Calculated properties

1. a-InGaZnO4 (cooling rate 270 K/ps), Zn atom (neighbours O at 1.88, 1.93, 1.98 and 2.32 Å; nearest metal In at 2.80 Å; 4.78 Å from the defect) at an O vacancy holding one H (charge 0; as H on metal; the missing O was bonded to 2 In and 2 Zn; nearest metals Zn at 1.7 Å, Zn at 1.7 Å, In at 2.7 Å, Ga at 3.0 Å and In at 3.2 Å): LAK on r²SCAN geometries (remark: a learned potential made the glass; the structure isn't a minimum in HSE06; it may ionize in a larger cell; this form is never the stable one in HSE06) s-orbital spin population in the atom's PAW sphere -0.001 electrons, spin-up minus spin-down p occupancy of the atom's PAW sphere 0.016 electrons, local d spin magnetization in the PAW sphere 0.026 electrons
2. ruthenium (Fm-3m, no. 225), 1/2[1-10](111) slip: PBEsol on r²SCAN geometries (remark: not checked against measurements; the true top may lie between two points) unstable SFE with both in-plane and out-of-plane relaxation 585 mJ/m²
3. amorphous SiO2 with 4.1 OH per nm², reaction O-H* + Hf(NEtMe)4 → O-Hf(NEtMe)3* + HNEtMe (Hf(NEtMe)4 = tetrakis(ethylmethylamido)hafnium) at a full inhibitor layer of trimethoxy(propyl)silane (bound by Si(nPr)(OMe)3 + H* → SiC5H13O2* + CH4O; 2.8 per nm²), less one molecule per cell,, 1.45 nm² cell, gas at 10 Pa: transition-state theory on optB88-vdW//r²SCAN+rVV10 (remark: not checked against measurements; from a constrained structure, not a true saddle; one patch of a glass that a learned potential made; the slab has a lower form; with estimated vibrations) lg(k_rev/s⁻¹), T = 250 °C 7.0, log10 of the fraction of impinging molecules that react at 250 °C -0.1
4. clean Si(001)-2×1, reaction NH3(g) → NH2* + H* (dissociative adsorption) at the two atoms of one dimer (bare Ge and bare Ge), 2.36 nm² cell: rev-vdW-DF2//r²SCAN+rVV10 (remark: not checked against measurements) reaction energy relative to the separated reactants -0.76 eV